Computed values

Compound, Space group, Case, Functional, Remark, Result
monoclinic ZrO2, P21/c, "Mn on Zr's site, charge 0, spin 3/2, about C1 symmetry, nucleus: Zr with 7 O at 2.04 to 2.26 Å, 3.12 Å from the atom with the most spin", HSE06 hybrid DFT, not checked against measurements, quadrupole coupling eQVzz/h of ⁹¹Zr -20.1 MHz; field-gradient asymmetry η 0.24
In-site-doped InP (F-43m) with 3.1×10²⁰ Pb atoms per cm³ (1.56% of that sublattice), -, "periodically arranged neutral impurities, cell dimensions from r2SCAN+rVV10 for the undoped crystal, no spin-orbit interaction", LAK on r²SCAN geometries, not checked against measurements, "band velocity relative to the undoped band's (corrected for the array's band folding, conduction band, at the level that one electron per dopant would reach) 0.99; spectral weight kept by the unfolded band (conduction band, at the level that one electron per dopant would reach) 91 %; share of the band on Pb (conduction band, at the level that one electron per dopant would reach) 0.3 %; share of the band on the replaced atom before doping (conduction band, at the level that one electron per dopant would reach) 0.9 %"
TiN(001)/m-HfO2(010)/TiN(001) stack, -, O atom (bonded to 1 Si at 1.68 Å and 2 Hf at 2.15 to 2.31 Å; bonded to the added Si; 2.1 Å into the monoclinic HfO2(010) from the electrode's outer plane) at Si on Ti's site (0.5 Å outside the electrode's outer plane) in a stack, LAK ΔSCF on r²SCAN geometries, "atoms' shifts narrowly missed their lab check; one small model of the interface; the stack has a lower, rebuilt form; the shift's zero is unsure by a few tenths of an eV", core-level O 1s binding-energy shift (relative to the mean line 3 to 5.5 Å from the metal in the monoclinic HfO2(010) without the defect) 0.09 eV
bare W(110), -, "C atom (bonded to H and 2 C, and to 3 W of the surface; one of 2 alike) of intact adsorbed MgCp2, coverage 0.88 per nm²", r²SCAN on r²SCAN+rVV10 geometries, "partly dissociated, with a bond stretched by over 18%", "Bader charge of C (ground state) -0.44 e; Bader charge of C (with the core hole, counting its charge) -1.20 e; adsorbate's gain of Bader electrons with the core hole (which overstates the charge transfer) 0.80"
"loss of one Cl atom from adsorbed CH3Cl to the Cu(111) surface, leaving CH3* and Cl*", -, -, harmonic transition-state theory on r²SCAN+rVV10//rev-vdW-DF2, the same calculation in rev-vdW-DF2 missed its lab check on barriers, "log10 of the forward rate constant in s⁻¹ (200 °C) 8.2; log10 of the forward rate constant in s⁻¹ (300 °C) 9.2; log10 of the forward rate constant in s⁻¹ (400 °C) 9.9; log10 of the backward rate constant in s⁻¹ (300 °C, per site at unit coverages) -1.0; log10 of the reaction probability per collision from the gas (300 °C) -1.7"
bare (100) surface of TiC, -, "ordered monolayer of the thiol C6H6S (R-SH → RS* + ½ H2, R = phenyl), 2-molecule cell, 4.29 molecules/nm²", rev-vdW-DF2, -, mean number of bonds to the surface 2.5 per molecule; mean bond length from the molecule's S to the surface's Ti 2.57 Å; bond length from the molecule's S to the surface's C 1.81 Å
reaction RuCp2(g) + 1/2 [Al(N(CH3)2)3]2(g) → RuAl(s) + 2 CpH(g) + 3 CH3NCH2(g) + 1/2 H2(g), -, -, r²SCAN+rVV10//rev-vdW-DF2, "this method missed its lab check, putting depositions too far uphill", reaction free energy with each gas at 1 bar (300 °C) 0.18 eV
"bare CoSi2(111), ending in a Si-Co-Si trilayer", -, "ordered monolayer of the carboxylic acid C13H26O2 (R-COOH → RCOO* + ½ H2, R = dodecyl), 2-molecule cell, 4.1 molecules/nm²", rev-vdW-DF2, -, number of gauche bonds in the tails 0 per cell; mean number of bonds to the surface 2 per molecule; mean bond length from the molecule's O to the surface's Si 1.84 Å; bond length from the molecule's O to the surface's Co 1.98 Å
alpha-Al2O3, #167, "substitutional Mo on the Al site, total magnetic moment 0 μB for q = +3 and 1 μB for q = +2", HSE06 hybrid DFT, such energies were too low in their lab check, vertical emission energy if radiative (electron capture at charge +3) 5.46 eV; vertical photoionization energy (electron release from charge +2) 7.85 eV; vertical emission energy if radiative (hole capture at charge +2) 0.26 eV; vertical photoionization energy (hole release from charge +3) 2.66 eV
In-Ga-O in the amorphous phase (In:Ga at. ratio 2:1), -, "O atom (bonded to 3 In; 3.15 Å from the defect) at an O vacancy holding one H (charge -1; as H on metal; the missing O was bonded to 2 In and 1 Ga; nearest metals Ga at 1.9 Å, In at 2.1 Å, In at 2.3 Å, In at 3.2 Å and Ga at 3.3 Å)", r2SCAN meta-GGA, "such values missed their lab check; a learned potential made the glass; metals trap two of the electrons, and in HSE06 such forms are almost never as stable as charge +1", quadrupole coupling C_Q of ¹⁷O 3.23 MHz; field-gradient asymmetry η 0.59
an extra Ni atom in amorphous GeO2, -, mean over cells' lowest sites, r²SCAN+rVV10 on r²SCAN geometries, not checked against measurements; a learned potential made the glass, transition level above valence band (+2/+1) 2.31 eV; transition level above valence band (+1/0) 2.32 eV
4H-SiC, -, "substitutional O on the C site next to substitutional S on the C site, 4H polytype, charge +1, spin 1/2, on the hexagonal site of C and the hexagonal site of C, about C1 symmetry, nucleus: Si with 1 O at 1.87 Å, 2 C at 1.88 to 1.89 Å, 1 Si at 2.39 Å and 1 S at 2.48 Å, 3.1 Å from the atom with the most spin", HSE06 hybrid DFT, "probably depends on the cell's size; sensitive to the k-mesh; rough, as it's sensitive to the k-mesh; the isotropic part lacks core polarization", isotropic ²⁹Si hyperfine coupling a -34.0 MHz; axial ²⁹Si hyperfine coupling b (A∥ = a + 2b) -5.37 MHz
clean Si(100)-p(2×2) (buckled dimers) + 1.7 HF/nm², -, "recoil ejection of SiF from the surface, center-of-mass impulse on SiF along the outward normal, with its Si atom 1.50 Å below the highest atom and 3 Si-Si bonds to the substrate, cell area 1.18 nm², T = 0 K", r2SCAN meta-GGA, -, mean length of its Si-Si bonds to the surface (before the kick) 2.38 Å; Si-F bond length within the group (before the kick) 1.62 Å; total Bader charge of the group (before the kick) -0.04 e
RuCl2(CO)3* → RuCl2(CO)2* + CO* on NH-precovered Ru(0001) (7.9 NH/nm²), -, 1.02 nm² surface supercell, r²SCAN+rVV10//rev-vdW-DF2, "the same calculation in rev-vdW-DF2 missed its lab check on clean surfaces' barriers; the barrier may be too high, as the path starts above the reactants' lowest state; the layer rearranges into a higher form than its reference, and a lower one may exist", "energy of the transition state relative to the gas-phase reactant -3.66 eV; energy of the transition state less that on the clean surface, both relative to the gas 1.56 eV"
glassy In2O3, -, "reaction In-O + HBr → In-Br + H-O of one molecule with one In-O bond, attack at the In of one InO6 unit, on a typical 2.24 Å bond whose leaving O is shared by 4 In at 90°, 110° and 167° to it", PBE0-D3(BJ) on r²SCAN+rVV10 geometries, a learned potential made the glass; the molecule falls apart with no barrier, calculated gap of the cell at Γ (in the product) 2.84 eV
"As dangling bond backed by one each of Al, Ga and In, with an O atom added, near the interface of Al2O3 on As-terminated In0.5Ga0.5As(001)", -, "in In0.5Ga0.5As, 0.8 Å from the lower As-terminated In0.5Ga0.5As(001)/Al2O3 interface (no. 2)", HISS, "one site in one model; the carrier is trapped on other atoms nearby; the site was built around H, so may be tight; a lower structure may be missing; the passivant also bonds to other atoms; not checked against measurements", binding energy (positive if bound) relative to a free O atom (charge 0 before and after) 6.06 eV
reaction MoCp2Cl2* → Mo(cyclo[CCHCHCHCH])CpCl2* + H* on Mo(110) precovered with 11.4 H per nm², -, 1.75 nm² surface supercell, rev-vdW-DF2, this method missed its lab check on clean surfaces' barriers; any barrier to entering the layer is left out, energy of the transition state relative to the gas-phase reactant -1.31 eV
amorphous InGaZnO_x (In/Ga/Zn molar ratio 5/1/3), -, "Zn atom (neighbours O at 1.96, 1.96 and 1.98 Å; H at 1.62 Å; nearest metal Zn at 2.69 Å; 1.62 Å from the defect) at an O vacancy holding one H (charge +1; as H on metal; the missing O was bonded to 3 In and 1 Zn; nearest metals Zn at 1.9 Å, In at 2.1 Å, In at 2.2 Å, In at 2.8 Å and Zn at 3.0 Å)", LAK on r²SCAN geometries, "such values missed their lab check; a learned potential made the glass; the sign means little, as η is near 1", quadrupole coupling C_Q of ⁶⁷Zn 12.5 MHz; field-gradient asymmetry η 0.92
amorphous In-Zn oxide (In:Zn = 1:2), -, "O atom (bonded to 1 In and 3 Zn; 2.99 Å from the defect) at an O vacancy (charge 0; the missing O was bonded to 2 In and 1 Zn; nearest metals In at 1.6 Å, Zn at 1.6 Å, In at 2.1 Å, Zn at 2.9 Å and Zn at 3.2 Å)", LAK on r²SCAN geometries, "such values missed their lab check; a learned potential made the glass; the sign means little, as η is near 1", quadrupole coupling C_Q of ¹⁷O 1.16 MHz
TaN, #189, "Zn diffusing by the vacancy mechanism, on the Ta sublattice, in a pair with one Ta vacancy", r2SCAN meta-GGA, not checked against measurements; may not be converged with the cell's size, solute-vacancy binding energy (positive if they attract) -0.21 eV
Ge4Se3S, #2, "substitutional Bi on the S site, atomically ordered alloy", DD-RSH-CAM, a charge may not be stable; a further charge may be stable; this method missed its lab check, highest stable charge 1 e
Mo2C, #60, "Be diffusing by the vacancy mechanism, on the Mo site, paired with a V_Mo, axes a < c < b", PBEsol on r²SCAN geometries, the same calculation in r2SCAN missed its lab check, activation energy of diffusion at a fixed vacancy concentration 2.18 eV
monoclinic HfO2, -, "substitutional C on the O site next to an O vacancy, O sites with 4 Hf ligands, mean bond length 2.20 Å, and 3 Hf ligands, mean bond length 2.08 Å, net spin moment 1 μB when the charge is +1 and 0 μB when it is 0", DD-r²SCAN, one charge is never the lowest (negative U); the host also self-traps holes; such values missed their lab check, emission width at 0 K (hole capture at charge 0) 0.48 eV
wurtzite GaN, #186, "substitutional W on the Ga site, charge +2, spin 1/2, about Cs symmetry, nucleus: W with 4 N at 1.91 to 1.94 Å, part of the defect and with the most spin", r²SCAN on HSE06 geometries, -, net spin on the atom (in its Voronoi cell) 0.679 electrons
hydroxylated (101) face of α-cristobalite SiO2 with 4.9 OH nm⁻² present as single silanols, -, "band of the antisymmetric Si-O stretch of O bonded to two Si (one mode per cell) at the reacting site before the step O-SiMe3* + SiCl4 → O-SiCl3* + SiMe3Cl (earlier: SiMe3(NMe2) binds at O-H and loses NMe2 as HNMe2), 1.6 nm² supercell", rev-vdW-DF2, -, mean length of the stretching bonds 1.640 Å
Cl substituting for Ru at the coincidence interface of RuAl(110) with O-terminated α-quartz SiO2(0001), -, "most stable site, one solute atom per 1.26 nm², matched at 10:6 surface cells, rotated by 0°, SiO2 strained by 1.1% and -1%", r2SCAN meta-GGA, "an idealized interface, with no sites tried inside the SiO2; the partner has distorted; the host has moments that may be an artifact; the interface was relaxed in a higher electronic state", shortest Cl-Al distance from the solute 2.24 Å; shortest Cl-O distance from the solute 2.83 Å; shortest Cl-Si distance from the solute 3.00 Å; Bader charge of the Cl solute -0.88 e; Voronoi volume of the Cl solute 19.7 Å³
bare Nb(110), -, "ordered monolayer of the phosphonic acid C12H27O3P (R-PO(OH)2 → RPO3H* + ½ H2, R = dodecyl), 3.72 molecules per nm², 2 per cell", optB88-vdW on rev-vdW-DF2 geometries, this kind of calculation missed its lab check; such changes were mostly too negative; noisy by about 0.05 eV, change in work function on coating -1.98 eV
the gas-phase ion-pair formation e⁻ + SnF4(NH3) → SnF3(NH3)⁺ + F⁻ + e⁻, -, -, CCSD(T)//ωB97X-D3(BJ), not checked against measurements, thermochemical threshold energy at 0 K 9.26 eV
the aqueous oxidation of the Si-Si bond of SiH2(SiH3)-SiH3 (a cluster model of silicon) by H2O2, -, "4 further explicit waters, etchant at 1 mol/L, multistep oxidation", ωB97M-V/C-PCM//B3LYP-D4, this method missed its lab check, "Gibbs energy barrier at 25 °C (largest rise from the reactants or any minimum reached first) 125.2 kJ/mol; log10 of the Eyring rate per bond in s⁻¹ (25 °C, 1 mol/L of etchant) -9.1"
Er-substituted polar orthorhombic HfO2 with Er on 6.25% of cation sites and 1.56% of the O sites vacant to compensate it, -, "εxx = εyy = -2% referred to the polar phase's (001) plane, this phase's own lowest-energy orientation, one SQS realization, Hf30Er2O63", HSE06 on r²SCAN+rVV10 geometries, not checked against measurements; 4f levels left out, highest filled level relative to the polar Pca21 film's (aligned at the anions) -0.09 eV; lowest empty level relative to the polar Pca21 film's (aligned at the anions) -0.02 eV
rhombohedral perovskite LaAlO3, -, "substitutional F on the O site next to an interstitial H atom, charge 0, C1 symmetry, local vibrational mode: the highest of 3", PBEsol at r²SCAN's lattice, -, "harmonic wavenumber (80-site cell, one k-point) 1473 cm-1"
amorphous Ga-Zn oxide (Ga:Zn = 1:2), -, "mean spectrum of 8 random O atoms, defect-free, quenched sample 6, 1 eV broadening, energy scale calibrated to ZnO's measured peak", LAK with a full core hole on r²SCAN geometries, not checked against measurements; a learned potential made the glass, peak cross-section of the O K-edge absorption (the only peak) 1.09 Mb